Computed values

DFT (PBEsol) gives Hf2N2S [No. 139] a calculated band gap of 1.38 eV.

DFT (PBEsol) predicts that V4ZnAlC2 [P-6m2] (on the lattice of V4AuAlC2) has a resistivity from phonons at 300 K (in the basal plane) of 34.69 μΩ cm, a resistivity from phonons at 300 K (along c) of 82.34 μΩ cm and an electrons' mean free path at 300 K of 4.819 nm.